{"formula": "TaMoCo4 intermetallic", "sg": "No. 187", "xc": "MACE-MPA-0 (machine-learned potential)", "bulk modulus K [GPa]": 219}
{"formula": "W2In2BC", "sg": "Amm2", "xc": "DFT-PBEsol", "cell volume per atom [Å³ per atom]": 14.5}
{"formula": "ordered In0.4Al0.6As0.8Sb0.2", "sg": "No. 160", "case": "ε = +1.6% along [11-20], all other strain components zero", "xc": "DFT-PBEsol", "E(ε) − E(0) [meV/atom]": 2.168, "tension-positive uniaxial stress [GPa]": 1.658}
{"formula": "ordered PtGe0.125Si0.875", "sg": "No. 6", "case": "biaxial ε_∥ = -2.4%, (001) plane", "xc": "DFT-PBE", "density of states within about 0.4 eV of the Fermi energy [states/eV per atom]": 0.264, "E(ε) − E(0) [meV/atom]": 15.43, "average in-plane stress (tensile positive) [GPa]": -6.313}
{"formula": "chalcopyrite BeSiN2", "sg": "No. 122", "case": "[001] axis strained uniaxially by +1.6%", "xc": "DFT-PBEsol", "low-frequency dielectric constant": 8.6}
{"formula": "ordered Sn0.25Si0.75", "sg": "No. 160", "case": "+4.5% (0001) biaxial strain, out-of-plane dimension fixed", "xc": "SevenNet-0 (machine-learned potential)", "E(ε) − E(0) [meV/atom]": 40.17, "average in-plane stress (tensile positive) [GPa]": 5.395}
{"formula": "SnGeC14", "sg": "P-4m2", "xc": "DFT-r2SCAN", "calculated bandgap [eV]": 1.81}
{"formula": "GaAlSe3 (gallium aluminum selenide)", "sg": "No. 31", "xc": "DFT-PBEsol", "reciprocal of the direction-averaged inverse hole effective mass [mₑ]": 0.893}